Calculated properties

compound	system	method	remark	Bader partial charge on the gallium atom [e]	net Bader charge of all ligands [e]	distance the Ga atom is displaced outwards [Å]	d$_{min}$(Ga–surface) [Å]	number of bonds anchoring the gallium atom to the surface that remain
amorphous GaF3	top Ga atom (originally bonded to 5 F) carrying 1 NH3, 1.39 nm² cell	r²SCAN+rVV10	one site of one small amorphous model	2.11	0.21	0.18	1.92	3
surface-fluorinated β-Ga$_2$O$_3$(010), 11.6 F nm⁻²	top Ga atom (originally bonded to 3 F and 2 O) carrying 1 CF3COO (the surface has 1 F fewer), in-plane supercell area: 1.37 nm2	r²SCAN+rVV10	the surface is metastable, as it has a lower form	2.12	-0.65	0.16	1.91	5